{"formula": "ScNbRu2", "sg": "Pmma, No. 51", "xc": "r2SCAN meta-GGA", "electrons per atom (filled shells, Sc 3d)": 1.8, "band centre from the Fermi level (filled shells, Sc 3d) [eV]": -2.43, "electrons per atom (filled shells, Nb 4d)": 4.0, "band centre from the Fermi level (filled shells, Nb 4d) [eV]": -3.39, "electrons per atom (filled shells, Ru 4d)": 7.4, "band centre from the Fermi level (filled shells, Ru 4d) [eV]": -2.85}
{"formula": "NaEu3Ti4O12", "sg": "Pm, No. 6", "xc": "r2SCAN meta-GGA", "electrons per atom (filled shells, O 2p)": 4.9, "band centre from the Fermi level (filled shells, O 2p) [eV]": -4.76}
{"formula": "LaTa2Fe9", "sg": "R-3m, No. 166", "xc": "r2SCAN meta-GGA", "electrons per atom (filled shells, La 5d)": 2.8, "band centre from the Fermi level (filled shells, La 5d) [eV]": -2.69, "electrons per atom (filled shells, La 4f)": 0.3, "band centre from the Fermi level (filled shells, La 4f) [eV]": -1.69, "electrons per atom (filled shells, Ta 5d)": 4.0, "band centre from the Fermi level (filled shells, Ta 5d) [eV]": -2.68}
{"formula": "LaHgO2Cl", "sg": "P21/m, No. 11", "xc": "r2SCAN meta-GGA", "electrons per atom (filled shells, O 2p)": 4.9, "band centre from the valence band top (filled shells, O 2p) [eV]": -1.59, "electrons per atom (filled shells, Cl 3p)": 5.5, "band centre from the valence band top (filled shells, Cl 3p) [eV]": -1.73}